Crystal, Symmetry, Theory, Remark, Result
InTl3K2Cl6, "C2/m, #12", r²SCAN, -, r2SCAN gap without the coupling 2.61 eV
Ca4InSi3, Pmm2, r²SCAN, "metallic, and in good metals electrons carry most of the heat", bulk over shear modulus 1.32; longitudinal sound speed 5.88 km/s; transverse sound speed 3.61 km/s; mean sound speed 3.98 km/s; Debye temperature 402 K; minimum lattice thermal conductivity 0.84 W/(m K)
Mg2Pt3Cu, Cmmm, r²SCAN, -, width of hyperbolic range 0.00 eV; mean interband ε2 from 800 to 2500 nm 28
MgPdPtAu, Pmmm, r²SCAN, -, volume 15.8 Å³/atom